{"compound": "CuPt-ordered GaAlAs2", "space_group": "R3m", "system": "In substituting for Al, 1 in 7", "method": "GGA-PBEsol", "substitution energy [eV]": 0.57}